An H atom (neighbours In at 1.91 Å (which has 5 O), In at 2.00 Å (4 O), In at 2.32 Å (4 O); nearest O at 2.38 and 2.46 Å) at an O vacancy holding two H (charge +2; as one H on metal and a hydroxyl; the missing O was bonded to 4 In; nearest metals In at 2.3 Å, In at 2.3 Å, In at 2.3 Å, In at 2.6 Å and Ga at 3.6 Å) in low-density a-InGaZnO4 model with ρ = 5.53 g·cm⁻³ was studied in r²SCAN (remark: such values missed their lab check, which had only other elements; a learned potential made the glass), where its nuclear quadrupole coupling constant C_Q of ²H equals 0.030 MHz and its quadrupolar asymmetry parameter η_Q equals 0.56.